Simulation summary

GaN (gallium nitride), Cu incorporated on the Ga sublattice (CuGa), charge +1, spin 3/2, about C3v symmetry, nucleus: Cu with 4 N at 1.96 Å, part of the defect and with the most spin by r2SCAN on HSE06 geometries (remark: transition-metal guests' couplings missed their lab check; much of the isotropic part may be the PAW potential's error; the orbital term is left out, and may be large) → isotropic ⁶³Cu hyperfine coupling a -187 MHz
bare α-Al2O3 (0001) substrate, Si atom (bonded to N and 3 C; one of 2 alike) of intact adsorbed SiMe3(NHSiMe3), at a coverage of 0.73/nm² by PBEsol ΔSCF on r2SCAN+rVV10 geometries (remark: not checked against measurements) → core-level Si 2p3/2 binding-energy shift (relative to Si bonded to N and 3 C in gaseous SiMe3(NHSiMe3)) 0.35 eV
the (110) surface of polar orthorhombic (Pca21) HfO2, polar axis c, with water at a chemical potential of -1.0 eV from a free molecule's energy at 0 K, lowest termination found by r2SCAN+rVV10 (remark: this method missed its lab check) → surface energy 1.00 J/m²
O at the Σ9 (221)[1-10] symmetric tilt grain boundary in bcc Mo, one solute atom per 0.89 nm² by r2SCAN (remark: only its sign was checked against measurements) → Rice-Wang change in the work of separation per solute atom (negative if embrittling) (solute at its most stable site on either fracture surface) -1.13 eV, change in the work of separation per area (solute at its most stable site on either fracture surface) -0.20 J/m²
gas-phase reaction Al(CH3)3 → Al(CH2)(CH3) + CH4 by PBE0-D3(BJ) (remark: the same calculation in ωB97M-V missed its lab check on main-group barriers) → activation enthalpy at 298 K (one step) 306.8 kJ/mol, activation entropy at 298 K and 1 bar (one step) -11 J/(mol K)
hydroxylated (101) face of α-cristobalite (SiO2) bearing 4.9 Q³ silanols per nm², etch step (*O)2Si(OH)2 + H2O(g) + NH3(g) → (*O)Si(OH)3 + *OH + NH3(g) (H2O breaking the Si-O back bond, with NH3 as the proton's relay; once the site has reacted with 1 H2O), simulation box with 1.63 nm² in-plane area by HSE06-D3(BJ)//r2SCAN+rVV10 with a CCSD(T) cluster correction (remark: not checked against measurements) → co-adsorption energy of both molecules before reaction (negative if bound) -1.27 eV, reaction energy (from the separated reactants to the separated products) -0.05 eV, reaction energy (from the separated reactants to the adsorbed products, before desorption) -0.72 eV
second transition state for Si–N bond cleavage by aqueous F⁻ in the SiCN cluster model Si(OH)3-NHCH3, 3 further explicit waters, etchant at 1 mol/L, associative path; at this point: H transfer by B3LYP-D4/C-PCM → Si-N distance (bond to the leaving group) 1.850 Å, magnitude of the imaginary frequency 895 cm-1
amorphous Si3N4 surface with 4.3 F atoms and 4.3 NH groups per nm², MoCl5 adsorbed, 1.16 nm² of surface per supercell by r2SCAN+rVV10 (remark: one patch of a glass that a learned potential made; the slab has a lower form) → shortest distance from the molecule's Mo to the surface's N 2.30 Å, shortest distance from the molecule's Cl to the surface's H 2.37 Å, elongation of the molecule's most stretched Mo-Cl bond on adsorption 5 %, net Bader charge of the adsorbed molecule -0.15 e
gaseous RuO⁺, doublet, cation of: ruthenium monoxide by PBE0-D3(BJ)//ωB97X-D3(BJ) (remark: a ground state's spin is unsure) → electronic energy of the quartet relative to the doublet -0.22 eV
TiN(001)/a-Al2O3/TiN(001) MIM structure with 5.2 added oxygen atoms per nm², O atom (bonded to 2 Al at 1.82 to 2.02 Å and 1 Ti at 1.86 Å; bonded to the added Al; 2.0 Å into the amorphous Al2O3 from the electrode's outer plane) at Al on Ti's site (2.0 Å into the amorphous Al2O3 from the electrode's outer plane) in a stack by LAK ΔSCF on r2SCAN geometries (remark: atoms' shifts narrowly missed their lab check; one small model of the interface; the stack has a lower, rebuilt form; includes a wider rearrangement of the stack; atoms move off their sites; the shift's zero is unsure by a few tenths of an eV) → core-level O 1s binding-energy shift (relative to the mean line 3 to 5.5 Å from the metal in the amorphous Al2O3 without the defect) -0.42 eV
complex of Nb_W and a nearby H adatom in unsupported monolayer 2H-WS2 by rev-vdW-DF2 (remark: the same atoms are lower as another defect; such values missed their lab check) → transition level above valence band (0/-1) 2.00 eV, transition level below conduction band (0/-1) -0.13 eV, transition level relative to the vacuum level (0/-1) -3.93 eV
4H-silicon carbide (P63mc), Hg incorporated on the Si sublattice (HgSi), minimum-energy configuration at every charge state by DD-r2SCAN (remark: not checked against measurements) → lowest principal value of the elastic dipole (positive if it expands the crystal) (charge 0) 13.0 eV, middle principal value of the elastic dipole (positive if it expands the crystal) (charge 0) 13.0 eV, highest principal value of the elastic dipole (positive if it expands the crystal) (charge 0) 22.3 eV
SiI2OCH3 adsorbed on Si-terminated NbSi2(10-12) by r2SCAN+rVV10//rev-vdW-DF2 (remark: the same calculation in rev-vdW-DF2 missed its lab check; some starts fell apart, so it may be short-lived) → formation energy (against CH4(g), H2O(g), SiH4(g), HI(g) and H2(g)) -2.55 eV
reaction 3 MoBr4(g) + 7 SiHCl3(g) + H2(g) → Mo3Si(s) + 6 SiBr2Cl2(g) + 9 HCl(g) by CCSD(T) with measured sublimation enthalpies and rev-vdW-DF2's formation energy of the solid → reaction enthalpy at 298 K -3.47 eV
gas-phase dissociative ionization e⁻ + LaCl2(OiPr) → LaCl2⁺ + OiPr + 2 e⁻ by r2SCAN-D4//ωB97X-D3(BJ) (remark: not checked against measurements) → thermochemical threshold energy at 0 K 10.75 eV
LaPd2Ga3 (P6/mmm), crystal structure from r2SCAN by HSE06 + Boltzmann transport with a constant mean free path (remark: the same calculation in r2SCAN missed its lab check) → apparent carrier density from the size of the mean Hall coefficient at 295 K 4.50 ×10²² cm⁻³, Hall mobility at 295 K per nm of mean free path 1.11 cm²/(V s)
gas-phase reaction CH3CH2SH + cyclo[OSiH2OSiH2] → CH3CH2SSiH2OSiH2OH, second reactant: a molecular model of a siloxane ring of two Si; surface modeled: silica by ωB97X-D3(BJ) → H-S distance (broken bond, in the product) 2.62 Å, H-S Mayer bond order (broken bond, in the product) 0.06, H-O distance (new bond in the product) 0.97 Å, H-O Mayer bond order (new bond in the product) 0.91, Si-S distance (new bond in the product) 2.13 Å, Si-S Mayer bond order (new bond in the product) 1.12
amorphous In-Ga-Zn-O (In:Ga:Zn = 1:2:1), O atom (bonded to 2 Ga and 1 Zn; 3.83 Å from the defect) at interstitial H (charge +1; as a hydroxyl; nearest metals Ga at 2.3 Å, Zn at 2.4 Å, Ga at 2.5 Å, Zn at 2.7 Å and Ga at 2.9 Å) by r2SCAN (remark: not checked against measurements; a learned potential made the glass; without the cell's charged background, about 0.2 eV higher per unit of positive charge; with the core hole its sign may differ) → initial-state O 1s binding-energy shift (relative to its element's mean in the defect-free film) -0.61 eV, initial-state O 1s binding-energy shift (relative to the same atom without the defect) -0.06 eV
amorphous In-Ga-Zn oxide (In:Ga:Zn = 4:2:3), Ga atom (bonded to 5 O at 1.86 to 2.13 Å), defect-free, quenched sample 3 by HSE06 on r2SCAN geometries (remark: such values missed their lab check; a learned potential made the glass) → quadrupole coupling C_Q of ⁷¹Ga 14.9 MHz
P63mc ZnO containing 2.6×10²¹ cm⁻³ of Mo_Zn substitutional defects (6.25% of Zn sites), periodically doped with neutral impurities, r2SCAN cell parameters from before doping, excluding SOC by LAK on r2SCAN geometries (remark: the same calculation in HSE06 missed its lab check) → calculated change in the band gap on doping (between the host-like band edges) 0.026 eV
the aqueous half-reaction [MoO(OH)3(H2O)] + H2O + e⁻ ⇌ [Mo(OH)5(H2O)]⁻ by r2SCAN-D4/SMD//B3LYP-D4 with no outer waters and a literature proton hydration energy (remark: the same calculation in ωB97M-V/SMD missed its lab check; the method's mean absolute error on like measurements is 0.26 V) → standard reduction potential vs SHE -1.32 V
gaseous MoO2MeCl, name: chloro(methyl)dioxomolybdenum by ωB97M-V//ωB97X-D3(BJ) → change in the cation's energy on relaxing from the neutral's geometry (the cation is rearranged) -2.28 eV, change in the anion's energy on relaxing from the neutral's geometry -0.60 eV
adsorbate-free cubic-phase TaN(100) with structural distortion, O atom (bonded to O, and to Ta of the surface; one of 2 alike) of intact adsorbed O2, at a coverage of 0.65/nm² by r2SCAN on r2SCAN+rVV10 geometries (remark: the thin slab distorts; the surface is metastable, as it has a lower form; at best metastable, as a reacted form is lower) → Bader charge of O (ground state) -0.58 e, Bader charge of O (with the core hole, counting its charge) -0.44 e, adsorbate's gain of Bader electrons with the core hole (which overstates the charge transfer) 0.84
polar orthorhombic (Pca21) ZrO2 with Pb on 6.25% of the cation sites and compensating vacancies on 3.12% of the O sites, stress-free, one quasi-random Zr30Pb2O62 cell, uniform polarization reversal through the tetragonal structure by r2SCAN+rVV10 (remark: not checked against measurements; the tetragonal structure is distorted; the reversed state isn't stable) → barrier to reach the tetragonal phase 43.5 meV per formula unit
pristine Ru(0001), reaction HfCp(NMe2)3 → C11H22HfN3* + H* (by C-H scission; HfCp(NMe2)3 = (cyclopentadienyl)tris(dimethylamido)hafnium) at a full inhibitor layer of pyridine (bound by pyridine → pyridine*; 2.5 per nm²), A = 1.57 nm², P = 10 Pa by transition-state theory on optB88-vdW//r2SCAN+rVV10 (remark: not checked against measurements; a product has no bond to the surface, and might desorb; an unconfirmed saddle; assumes that the H is carried off; with estimated vibrations) → log10 of the net rate per site in s⁻¹, ignoring competing reactions (150 °C) -6.1, log10 of the net rate per site in s⁻¹, ignoring competing reactions (250 °C) -6.3, log10 of the net rate per site in s⁻¹, ignoring competing reactions (350 °C) -6.4
bond scission in SiICH3* yielding SiCH3* + I* on hexagonal MoSi2(10-11) terminated by Si atoms by rev-vdW-DF2 (remark: this method missed its lab check) → activation barrier from the adsorbed reactant 0.29 eV
otherwise H-saturated Si(110) surface, band of the Si-H stretch of SiH2 bonded to Cl and Si (2 modes per cell) at the reacting site before the step SiH2Cl* → SiH* + HCl(g) (at two bonded surface atoms (Si-SiH2Cl and Si-H)), computational cell 1.3 nm² in area by PBEsol (remark: not checked against measurements; rough, from few k-points) → infrared intensity (per cell, summed over both in-plane directions) 270 km/mol
Al2La (Fd-3m), vacancy on the Al sublattice (VAl) by r2SCAN (remark: not checked against measurements) → migration volume 4.4 Å³, Vineyard attempt frequency 6.3 THz, magnitude of the saddle's imaginary frequency 3.7 THz
oxygen vacancy in amorphous In–Ga–Zn–O (In:Ga:Zn = 3:1:1), 168-atom model no. 8 by DD-PBE0 + transition-state theory with r2SCAN prefactors (remark: a learned potential made the glass; not checked against measurements) → log10 of the defect's diffusivity in cm²/s (charge +2, at 100 °C) -23.2, log10 of the defect's diffusivity in cm²/s (charge +2, at 200 °C) -18.7, log10 of the defect's diffusivity in cm²/s (charge +2, at 300 °C) -15.8, log10 of the defect's diffusivity in cm²/s (charge +2, at 400 °C) -13.8
amorphous Si:H at 10 at.% H concentration (cell composition H12Si108), one CH4 molecule, at one cell's bottleneck, in a ring of 16 Si atoms, centred 1.46 Å from the nearest atom of the undisturbed glass, closest contact H to H 1.82 Å, at the transition state by r2SCAN+rVV10 (remark: a learned potential made the glass) → Bader charge of the molecule -0.05 e, longest bond length in the molecule 1.088 Å, largest displacement of an atom of the glass 0.92 Å, strain energy of the glass 1.13 eV
bare W(110), reaction HfI4 → HfI3* + I* at a full inhibitor layer of pyridine (bound by pyridine → C5H4N* + ½ H2; 4.7 per nm²), less one molecule per cell,, 1.48 nm² cell by r2SCAN+rVV10 (remark: the inhibitors move aside, over an unknown barrier) → reacting Hf-I distance at the transition state 3.61 Å, reacting Hf-W distance at the transition state 3.42 Å, reacting I-W distance at the transition state 2.77 Å
amorphous InGaZnO4, O atom (bonded to 1 In and 2 Zn; to 1 In, 1 Ga and 2 Zn without the defect; 3.63 Å from the defect) at an O vacancy (charge 0; the missing O was bonded to 2 Ga and 1 Zn; nearest metals In at 2.1 Å, Zn at 2.1 Å, Ga at 2.2 Å, Ga at 2.9 Å and In at 3.2 Å) by r2SCAN (remark: such values missed their lab check; a learned potential made the glass) → quadrupole coupling C_Q of ¹⁷O 1.58 MHz, field-gradient asymmetry η 0.57